rhombohedral lanthanum aluminate (space group R$\bar{3}$c, no. 167); PW91 (remark: doubtful); hole mass (harmonic mean over directions) 1.648 m_e
(110) Heusler TiFe$_2$Sn surface (space group Fm$\bar{3}$m, no. 225), 6.3 Å thick film; DFT-r2SCAN (remark: doubtful); density of states within about 0.2 eV of the Fermi level 0.676 states/eV per atom; spin polarisation near the Fermi level -38.37 %; largest spin moment on one atom 2.470 μB